Crystal, System, Method, Remark, Result
"Hf-site co-substituted SrHfO₃ perovskite (1 Y + 1 Nb, 8-f.u. cell)", "most stable configuration found, fully relaxed, P1̄ symmetry, pseudocubic a ≤ b ≤ c", r2SCAN+rVV10, not checked against measurements, length of lattice vector a 4.081 angstrom; b 4.089 angstrom; unit cell parameter c 4.090 angstrom; cell volume divided by the number of formula units 68.26 Å³; average bond angle at anions shared by neighboring octahedra 156.5 °; largest cell-angle deviation Δθ_max from 90° 0.3 °
interstitial H in a-InGaZnO₄ at a reduced density of 5.53 g/cm³, "168-atom cell, configuration 1", r2SCAN + transition-state theory, "a learned potential made the glass; the activation energy is too high, to judge by measurements", "log10 D (cm²/s) at 100 °C, q = +1 -16.5; log10 D (cm²/s) at 200 °C, q = +1 -13.3; log10 D (cm²/s) at 300 °C, q = +1 -11.2; log10 D (cm²/s) at 400 °C, q = +1 -9.8"
structurally distorted (100)-oriented cubic TaN with a bare surface, "N atom (bonded to 2 C and Si, and to Ta of the surface; one of 2 alike) of intact adsorbed SiMe2(NMe2)2, surface coverage 0.65 nm⁻²", RPBE ΔSCF on r2SCAN+rVV10 geometries, "its lab check passed, but had no case like this; the thin slab distorts; the surface is metastable, as it has a lower form; partly dissociated, with a bond stretched by over 18%; the slab is probably too thin, so it may be 0.4 eV off; the hole is probably overscreened in this small cell", "N 1s binding energy (referenced to the Fermi level, calibrated to one measured line) 399.34 eV; N 1s binding energy shift relative to the substrate peak 0.89 eV"
one Mn atom on suspended graphene with a C mono-vacancy under 4% tensile biaxial strain, -, HSE06+rVV10 on r2SCAN+rVV10 geometries, the same calculation in r2SCAN+rVV10 missed its lab check, "E_bind at the most favourable binding site, free-atom reference, positive when bound 5.95 eV; energy at the penetration transition state, referenced to the free atom -4.59 eV; energy change from an adatom on the pristine sheet to the most stable site -5.57 eV; relative energy of the pass-through transition state (zero: adatom on pristine sheet) -4.21 eV"